DFT results

## Al2SnO5 in Cmcm, vanadium replacing Sn, 1 in every 6 substituted
rMS-RPBEl results
total spin magnetic moment of the cell: 0.998 μ_B
maximum local spin moment: 0.991 μ_B

## Cd2Ir2AlSn3 in Cm
r²SCAN results
near-Fermi-level density of states (DOS, window half-width ≈ 0.4 eV): 0.306 states/eV per atom
mixing enthalpy with respect to Cmcm CdIrSn2 and Cmcm CdIrAl2: -4.049 meV atom⁻¹

## GaAl3N3P in Cm, Si replacing Ga (Si_Ga), 1 in every 4 substituted
PBEsol results
near-Fermi-level density of states (DOS, window half-width ≈ 0.4 eV): 0.091 states/eV per atom

## NaMgSb in P4/nmm, Cd replacing Na (Cd_Na), Cd doping level: 6.25%
HSE06 results
remark: doubtful
total spin magnetic moment of the cell: 1 μ_B

## MnFe2PdCo2 in P2/m
r²SCAN results
a-axis length: 4.127 Å
b: 2.971 Å
unit-cell parameter c: 6.528 Å
mass density: 8.546 g/cc
nearest-neighbor distance averaged over all atoms: 2.463 Å
mean Pd–neighbor distance (14 nearest neighbors): 2.746 Å

## ZrTiPt2Si2 in Pmc21, Ni replacing Pt (Ni_Pt) (next to 2 Pt, 4 Si, 4 Ti and 2 Zr), 1 in every 8 substituted
OFR2 results
remark: doubtful: it includes the strain energy of another functional's geometry
substitution energy E_sub: 0.61 eV

## TiCoSi in P-62m, Hf replacing Ti (Hf_Ti), 1 in every 9 substituted
optPBE-vdW results
remark: doubtful: the average over energy may be far from the value at the Fermi level itself, and can even change the other way
near-Fermi-level density of states (DOS, window half-width ≈ 0.4 eV): 0.716 states/eV per atom

## SrSc2TiO6 in Pmn21, neutral H at an interstitial site (H_i), pure-element reservoirs, 40-atom supercell
SevenNet-l3i5 (machine-learned potential) results
defect formation energy: 0.65 eV

## VPd2NiGe2 (1 0 0) surface in P21/m, 12.4 Å thin film
PBEsol results
surface energy γ: 1.12 J/m2

## VMoO5 in P4/n, Nb substituting for Mo, 1 in 4
PBEsol results
substitution energy E_sub: -2.25 eV

## Pd3Au2AgSn6 in C2/m
PET-OMat-S (machine-learned potential) results
atomic volume: 22.3 A^3/atom

## Ti2Al in P63/mmc, neutral Ti vacancy (V_Ti) (14-fold site), Al-rich environment, 36 atoms per supercell
PBEsol results
defect formation energy: 1.79 eV

## KAlSeS in C2
HSE06 results
onset of the high-absorption region (α ≥ 10/μm): 5.158 eV
reflectance R at λ = 589 nm: 10.57 %
n(589 nm): 1.964
extinction coefficient k at 589 nm: 0.000
n(193 nm): 2.611
extinction coefficient k at 193 nm: 1.062

## Cd3ZnTe3Se in Cm
PET-OMat-S (machine-learned potential) results
G_Hill: 15.73 GPa
modulus of elasticity (Hill average): 41.52 GPa
highest zone-center phonon frequency of the computed cell: 178.3 cm-1
mixing enthalpy with respect to I-42m Cd3ZnTe4 and I-42m Cd3ZnSe4: 6.770 meV atom⁻¹
VRH Poisson's ratio: 0.320
polycrystalline longitudinal elastic wave velocity v_l: 3.300 km s⁻¹

## Mg4SiGe in P4/mmm
PBEsol results
θ_D^el: 487.5 K

## Hg3ZnS4, (010)-oriented film, with a thickness of about 8 Å, orientation given in the ordered crystal's own axes
LDA results
valence band maximum below the vacuum level: 5.76 eV

## CaScSe2, (100)-oriented film, parent-cubic {110} orientation, thickness of about 8 Å, with replacement of the outermost calcium by strontium
PBEsol results
electron work function: 2.66 eV

## H2InCl5 in P1
r2SCAN+D3(BJ) results
average electron effective mass: 0.82 m₀

## silver aluminate in Pna21, Ga replacing Al (Ga_Al), 1 in every 8 substituted
r2SCAN+rVV10 results
computed largest spacing between adjacent energy levels near the Fermi level: 1.166 eV
computed energy of the lowest unoccupied state relative to the highest occupied state: 1.166 eV
experimental value: undoped AgAlO2 (orthorhombic β, Pna21): band gap 2.95 eV

## LaInZnTe2Se in Pm
r²SCAN results
average electron effective mass: 0.28 m₀

## VP2O7 in P1, Cl replacing O (Cl_O) (site 2 of 4), 1 in every 28 substituted
HSE06 results
computed largest spacing between adjacent energy levels near the Fermi level: 2.615 eV
computed energy of the lowest unoccupied state relative to the highest occupied state: 2.615 eV
total spin magnetic moment of the cell: 5 μ_B
maximum local spin moment: 1.518 μ_B

## In4NP3 in Pmm2, O replacing N (O_N), 1 in every 4 substituted
r2SCAN+D3(BJ)-ATM results
substitution energy E_sub: -2.32 eV

## Sr2Ca2Zn3 in R-3m, (10-11) surface, 8.9 Å film
HSE06 results
near-Fermi-level density of states (DOS, window half-width ≈ 0.2 eV): 0.460 states/eV per atom

## Hf2Ta2SSe7 in P3m1, Sc substituting for Ta (next to 3 S and 3 Se), 1 in 6
rVV10 results
substitution energy E_sub: -2.52 eV